Computed values

Cu3AsTe4 [I-42m] / DFT-PBEsol (remark: metallic, and in good metals electrons carry most of the heat; the lattice part leaves out scattering by electrons, so may be too high) / lowest zone-center optical phonon frequency (negative if imaginary) 53.37 cm^-1 / Tr(κ_L)/3 at room temperature 6.094 W m⁻¹ K⁻¹ / lattice contribution to the thermal conductivity normal to the c axis at room temperature 6.377 W m⁻¹ K⁻¹ / lattice thermal conductivity parallel to c (300 K) 5.529 W m⁻¹ K⁻¹ / Tr(κ_L)/3 at room temperature with zero isotopic mass variance 6.200 W m⁻¹ K⁻¹; vs experiment: Cu3AsTe4 (phase not stated): thermal conductivity 5.9 W/(m K) (300 K)
rhombohedral Ti3N2 [R3m] / DFT-PBEsol (remark: doubtful: two programs disagree under PBEsol) / formation enthalpy -1.56 eV atom⁻¹
triclinic Rb2SeSO5 [P1] / hybrid DFT (HSE06) / lowest zone-center optical phonon frequency (negative if imaginary) 47.86 cm^-1
orthorhombic V5Ru [Cmmm], under biaxial strain of +1.5% in the (100) plane, other dimensions fixed / DFT (r2SCAN) / lowest zone-center optical phonon frequency (negative if imaginary) 201.8 cm^-1
TiNi4 [I4/m] / rev-vdW-DF2 / near-Fermi-level density of states (DOS, window half-width ≈ 0.2 eV) 1.291 states/eV per atom
LaB2C2 [P4/mbm] / DFT-PBEsol / formation enthalpy -0.48 eV atom⁻¹
Mg2HgO3 [Pmmm] / PET-OMAD-S (machine-learned potential) (remark: without LO-TO splitting) / maximum zone-center phonon frequency (no LO-TO splitting) 547 cm^-1
tetragonal MgRh2Al [P4/mmm] / hybrid DFT (HSE06) / theoretical VBM–CBM gap 0.00 eV
ZnInGaSnN4 [Pm] / hybrid DFT (HSE06) / mean atomic volume 13.4 Å³/atom
orthorhombic V [Fddd] / DFT (r2SCAN) / near-Fermi-level density of states (DOS, window half-width ≈ 0.2 eV) 1.226 states/eV per atom / mean carrier speed at the Fermi energy 4.056 10⁵ m/s
orthorhombic Mo3AlGa2Sb3 [Fmm2], under biaxial strain of -2.4% in the (100) plane, other dimensions fixed / DFT-PBEsol / near-Fermi-level density of states (DOS, window half-width ≈ 0.2 eV) 0.133 states/eV per atom / energy relative to the unstrained structure 26.48 meV atom⁻¹ / average of the two in-plane principal stresses (tension taken as positive) -11.25 GPa
rhombohedral Mg2Sc3AlO8 [R-3m] / LAK (remark: doubtful: it includes the strain energy of another functional's geometry) / ΔE_mix vs. Fd-3m MgAl2O4 and Fd-3m MgSc2O4 46.36 meV atom⁻¹
monoclinic Cd5HgS4Se2 [C2] / PET-OMat-S+D3(BJ) (machine-learned potential) / formation enthalpy -0.51 eV atom⁻¹
monoclinic YScIn2N4 [P2/m], -1.2% (001) biaxial strain / TM / energy relative to the unstrained structure 4.982 meV atom⁻¹ / average of the two in-plane principal stresses (tension taken as positive) -4.877 GPa
tetragonal Sc2CoIn [P4/mmm], under biaxial strain of -1.5% in the (100) plane, other dimensions fixed / DFT-PBEsol / lowest zone-center optical phonon frequency (negative if imaginary) 109.4 cm^-1
Na2V2Br5Cl [Amm2] / vdW-DF2 (remark: not the ground state) / formation enthalpy -1.34 eV atom⁻¹
monoclinic Mg4SnZnO6 [C2/m] / r²SCAN+D3(BJ)-ATM / conduction-band effective mass 0.76 m₀
trigonal CdHgBe4S6 [P3m1] / hybrid DFT (HSE06) / theoretical direct gap E_g,dir 1.512 eV
monoclinic Mg3PBrI2 [Pm] / MACE-MPA-0+D3(BJ) (machine-learned potential) / G_Hill 9.78 GPa / Hill-averaged Young's modulus 25.82 GPa / Poisson's ratio (Hill) 0.319 / polycrystalline longitudinal sound velocity 3.300 km s⁻¹ / transverse elastic wave velocity in the polycrystal 1.700 km s⁻¹ / Debye temperature Θ_D from the average sound velocity 181.1 K
BaZnO2 [Cmcm], +1% biaxial strain in the (010) plane / hybrid DFT (HSE06) / theoretical direct gap E_g,dir 3.825 eV / energy relative to the unstrained structure 1.636 meV atom⁻¹ / average of the two in-plane principal stresses (tension taken as positive) 1.698 GPa
monoclinic Mo3S2SeTe3 [Cm] / PET-OMAD-S+D3(BJ) (machine-learned potential) / G_Hill 40.64 GPa / Hill-averaged Young's modulus 102.8 GPa / Poisson's ratio (Hill) 0.265
tetragonal LiMnBr4 [I-4] / hybrid DFT (HSE06) / formation enthalpy -1.15 eV atom⁻¹
monoclinic SnGeSe4 [C2/m] / r²SCAN+D3(BJ) / min. Se–1NN distance 2.564 Å / longest center-to-vertex distance in the Se coordination polyhedron 2.694 Å
NbTi5C6 [P-3m1] / HSEsol / near-Fermi-level density of states (DOS, window half-width ≈ 0.4 eV) 0.162 states/eV per atom